[r2SCAN] Li2GaBO4 (I-4, tetragonal) (remark: without LO-TO splitting): top zone-centre optical mode = 869 cm-1
[PET-MAD-S 1.6 (machine-learned potential)] NaK2F3 (I4/mmm, tetragonal): ΔHf = -2.91 eV atom⁻¹
[PBEsol] Ta4Re (R-3m, rhombohedral): minimum optical phonon frequency ω_min at the Γ point (imaginary modes negative) = 139.2 cm-1
[PET-OMat-S (machine-learned potential)] Ir2PtNi (I-4m2, tetragonal), under biaxial strain of +1.5% in the (001) plane, other dimensions fixed: minimum optical phonon frequency ω_min at the Γ point (imaginary modes negative) = 123.9 cm-1